Calculated properties

[r2SCAN meta-GGA] Rh3Sr in R-3m, rhombohedral: mean net atomic charge of Sr from Bader analysis = 1.32 e, mean net atomic charge of Rh from Bader analysis = -0.44 e
[r2SCAN meta-GGA] Sc6Ge2AsTe3 in C2/m, monoclinic: small-sphere absorption in water over the 400–700 nm range = 14 μm²/μm³, small-sphere absorption in water over the 700–1350 nm range = 4.3 μm²/μm³
[r2SCAN meta-GGA] MgZr2N in R3m: density of electronic states at εF = 0.56 per eV per atom
[r2SCAN meta-GGA] In4La3Ca in P4/mmm, tetragonal: bulk modulus B0 = 48 GPa
[r2SCAN meta-GGA] La3RuAl3Sn2 in P-62m: avg. Bader vol. (La) = 23.5 Å3, avg. Bader vol. (Ru) = 29.4 Å3, avg. Bader vol. (Al) = 17.6 Å3, avg. Bader vol. (Sn) = 35.4 Å3
[r2SCAN meta-GGA] Pd2ThSi2 in I4/mmm, tetragonal: volume = 18 Å^3/atom
[r2SCAN meta-GGA] Pt2ZnSi2 in C2/m: platinum 5d occupation number per atom = 9.0, platinum 5d band centre (filled states only, Fermi level at zero) = -4.46 eV, zinc 3d occupation number per atom = 10, zinc 3d band centre (filled states only, Fermi level at zero) = -7.59 eV, silicon 3p occupation number per atom = 2.9, silicon 3p band centre (filled states only, Fermi level at zero) = -4.68 eV
[r2SCAN meta-GGA] AlTiPt2 in Pmmm, orthorhombic: computed energy gap including spin-orbit interaction = 0.00 eV